Simulation summary

| compound | symmetry | system | theory | remark | result |
|---|---|---|---|---|---|
| Ru2GeSn | P4/mmm | neutral Sn-on-Ge antisite, 32-atom cell | optB88-vdW | - | near-Fermi-level density of states (DOS, window half-width ≈ 0.4 eV) 0.334 states/eV per atom |
| Ta4W3Ir | Pmmm, #47 | Zr substitutional on Ta (next to 2 Ir and 6 W), 1 out of 16 | r2SCAN+SOC | - | near-Fermi-level density of states (DOS, window half-width ≈ 0.4 eV) 0.502 states/eV per atom |
| MgTiRh4Zn2 | P4/mmm, #123 | - | vdW-DF2 | - | near-Fermi-level density of states (DOS, window half-width ≈ 0.4 eV) 0.418 states/eV per atom |
| BaPt2Ga2 | I4/mmm, #139 | Sr substitutional on Ba, 1 out of 5 | DFT-r2SCAN | - | near-Fermi-level density of states (DOS, window half-width ≈ 0.4 eV) 0.497 states/eV per atom |
| Ca3Ir2Ga | R-3c, #167 | Ge substitutional on Ga, 1 out of 4 | MS1 | - | near-Fermi-level density of states (DOS, window half-width ≈ 0.4 eV) 0.509 states/eV per atom |
| YGaGe | P3m1 | neutral Ga-on-Ge antisite, 24-atom cell | DFT-PBEsol | - | near-Fermi-level density of states (DOS, window half-width ≈ 0.4 eV) 0.226 states/eV per atom |
| Zr5Sn3N | P63/mcm, #193 | neutral Zr vacancy (8-fold site), 36 atoms/cell | DFT-PBEsol | - | near-Fermi-level density of states (DOS, window half-width ≈ 0.4 eV) 0.583 states/eV per atom |
| Cu7BiO12 | Im-3, #204 | neutral H in an interstitial position, 40 atoms/cell | DFT-r2SCAN | - | near-Fermi-level density of states (DOS, window half-width ≈ 0.4 eV) 0.354 states/eV per atom |
| YFeGe2 | R-3m | neutral Y vacancy, 32-atom cell | N12 | not the ground state | near-Fermi-level density of states (DOS, window half-width ≈ 0.4 eV) 0.885 states/eV per atom; spin polarization near EF -31.54 %; largest local spin magnetic moment μ_spin 1.681 Bohr magnetons |
| D022 TaAl3 | I4/mmm | Zr substituting for Ta, 20% Zr | DFT-HSE06 | - | near-Fermi-level density of states (DOS, window half-width ≈ 0.4 eV) 0.176 states/eV per atom |
| Mn2Fe4PdNi5 | P2/m, #10 | neutral Mn antisite on the Ni site (next to 4 Fe, 4 Mn, 2 Ni and 2 Pd), 24 atoms/cell | DFT-PBEsol | doubtful | near-Fermi-level density of states (DOS, window half-width ≈ 0.4 eV) 1.042 states/eV per atom; spin polarization near EF 3.42 %; net spin magnetisation per cell 32.05 Bohr magnetons; largest local spin magnetic moment μ_spin 2.712 Bohr magnetons |
| HfZr6N7 | I4/mmm, #139 | - | DFT-PBEsol | - | near-Fermi-level density of states (DOS, window half-width ≈ 0.4 eV) 0.315 states/eV per atom; Hill-averaged shear modulus GH 169.5 GPa; E_VRH 421.0 GPa; elastic tensor component C11 484.3 GPa; elastic tensor component C12 223.4 GPa; elastic tensor component C13 106.4 GPa |